Calculated properties

- intermetallic TiTaRu$_2$ (space group Fm-3m, cubic): PBEsol a-axis length 6.192 Å, mass per unit volume 12.05 g/cm^3, mean nearest-neighbor separation 2.681 Å
- HfZr (space group P-6m2), -4.5% biaxial strain in the (0001) plane: r2SCAN a-axis length 3.073 Å, c lattice constant 5.275 Å, mass per unit volume 10.38 g/cm^3, mean nearest-neighbor separation 3.073 Å, d$_{min}$(Zr–first shell) 3.073 Å, maximum distance from Zr to its first-shell neighbors 3.179 Å
- RbCu$_3$HfSe$_4$ (rubidium copper hafnium selenide) (space group P-43m, cubic): PBEsol a-axis length 6.205 Å, mass per unit volume 5.356 g/cm^3, mean nearest-neighbor separation 2.551 Å
- ordered CuGa$_{0.5}$Al$_{0.5}$O$_2$ (space group P-3m1, trigonal), biaxial ε$_∥$ = +2%, (0001) plane: PBEsol a-axis length 2.970 Å, c lattice constant 11.28 Å, mass per unit volume 5.546 g/cm^3, mean nearest-neighbor separation 1.878 Å, d$_{min}$(Al–first shell) 1.951 Å, maximum distance from Al to its first-shell neighbors 1.951 Å
- Y$_3$In$_4$AlN$_8$ (yttrium indium aluminum nitride) (space group C222, orthorhombic): PBEsol a-axis length 6.639 Å, lattice constant b 9.226 Å, c lattice constant 6.663 Å, mass per unit volume 7.040 g/cm^3, mean nearest-neighbor separation 2.246 Å, d$_{min}$(Al–first shell) 2.102 Å
- Sc$_2$CoGe$_2$ (scandium cobalt germanide) (space group C2/m, monoclinic): PBE a-axis length 10.04 Å, lattice constant b 4.028 Å, c lattice constant 9.638 Å, ∠(a, c) of the conventional cell 118.2 deg
- Li4NbO4 (space group I4/m): PBEsol a-axis length 7.630 Å, c lattice constant 3.258 Å, mass per unit volume 3.234 g/cm^3, mean nearest-neighbor separation 1.923 Å, d$_{min}$(O–first shell) 1.921 Å, maximum distance from O to its first-shell neighbors 2.043 Å
- Na2TaNbO6 (space group R3), -3% biaxial strain in the (0001) plane: PBE a-axis length 5.377 Å, c lattice constant 14.15 Å, mass per unit volume 5.845 g/cm^3, mean nearest-neighbor separation 1.988 Å, d$_{min}$(Ta–first shell) 1.906 Å, maximum distance from Ta to its first-shell neighbors 2.089 Å
- Sr2TiPbO6 (space group P4/mmm): PBE a-axis length 4.129 Å, c lattice constant 8.208 Å, mass per unit volume 6.247 g/cm^3, mean nearest-neighbor separation 2.164 Å
- NbW$_3$S$_8$ (niobium tungsten sulfide) (space group Pmm2, orthorhombic): PBE+D3(BJ) a-axis length 3.189 Å, lattice constant b 11.98 Å, c lattice constant 5.532 Å, mass per unit volume 7.078 g/cm^3, mean nearest-neighbor separation 2.413 Å, d$_{min}$(S–first shell) 2.404 Å
- KMoS2 (space group P-1): PBEsol a-axis length 6.755 Å, lattice constant b 6.884 Å, c lattice constant 7.475 Å, mass per unit volume 4.351 g/cm^3, mean nearest-neighbor separation 2.542 Å, d$_{min}$(S–first shell) 2.359 Å
- B1 silver bromide, biaxial ε$_∥$ = -0.5%, (111) plane: PBEsol a-axis length 5.670 Å, mass per unit volume 6.842 g/cm^3, mean nearest-neighbor separation 2.835 Å, d$_{min}$(Ag–first shell) 2.835 Å, maximum distance from Ag to its first-shell neighbors 2.835 Å, out-of-plane strain ε$_⊥$ for the (111) orientation 0.775 % [measured: unstrained AgBr (bromyrite, Fm-3m): density = 6.473 g/cm³ (298 K); unstrained AgBr (fcc, Fm-3m): a = 5.77 Å]